Computed values

Formula, System, Functional, Remark, Quadrupole coupling C_Q of ⁷¹Ga [MHz]
amorphous InGaZnO4 (cooled at 270 K/ps), "Ga atom (bonded to 4 O at 1.82 to 1.88 Å), defect-free, quenched sample 8", r²SCAN with semicore states, such values missed their lab check; a learned potential made the glass, 15.1